{"compound": "Si0.5Ge0.5(100)-(2×1), with one Cl on each dimer atom", "system": "etch step Cl(g) → Cl (on its neighbour Si), with none of the surface's bonds parted (the first reaction of Cl• near the Ge-Si back bond of (*Si)2(*SiCl)GeCl), near the site: one Si atom starts bonded to Si at 2.35, Ge at 2.38, Ge at 2.40, Ge at 2.40 Å, 1.22 nm² cell", "method": "r2SCAN+rVV10", "remark": "its electronic state is in doubt; one random arrangement of the alloy; the etchant has already bound at the start; the saddle may be that of another motion", "silicon-chlorine distance in the transition-state geometry, for the bond that forms [Å]": 2.76, "minimum possible magnitude of the TS imaginary frequency [1/cm]": 17}